* freestanding Hf0.5Zr0.5O2 membrane with (010) faces and 6 cation layers, derived from the monoclinic P21/c polymorph, Hf and Zr occupying alternate planes, -1.5% equibiaxial strain, adsorbate-free: r²SCAN+rVV10 (remark: not checked against measurements) surface energy (mean of both faces, relative to the equally strained crystal) 1.68 J/m², energy relative to the bulk monoclinic (P21/c) phase without strain 463.2 meV per cation, energy of the equally strained crystal that it was cut from relative to the bulk monoclinic (P21/c) phase without strain 12.1 meV per cation, magnitude of the difference between its faces' vacuum levels 0.03 eV
* Pbcn HfO2 (001) slab in vacuum (5 cation layers), indices in the a, b, c = 4.9, 5.7, 5.2 Å setting, adsorbate-free: LDA on r²SCAN+rVV10 geometries (remark: not checked against measurements) surface energy (mean of both faces) 1.88 J/m², energy relative to the bulk monoclinic (P21/c) phase 841.0 meV per cation, energy of the crystal that it was cut from relative to the bulk monoclinic (P21/c) phase 184.9 meV per cation, magnitude of the difference between its faces' vacuum levels 0.00 eV
* vacuum-separated ZrO2 (110) slab containing 5 cation planes and constructed from the tetragonal structure (space group P42/nmc), indexed with a = 3.6 Å, b = 3.6 Å, c = 5.2 Å, no adsorbates, symmetry imposed: r²SCAN+rVV10 (remark: not checked against measurements; keeps its phase only while its symmetry is held) surface energy (mean of both faces) 2.22 J/m², energy relative to the bulk monoclinic (P21/c) phase 793.6 meV per cation, energy above the lowest structure found for this film 175 meV per cation, magnitude of the difference between its faces' vacuum levels 0.00 eV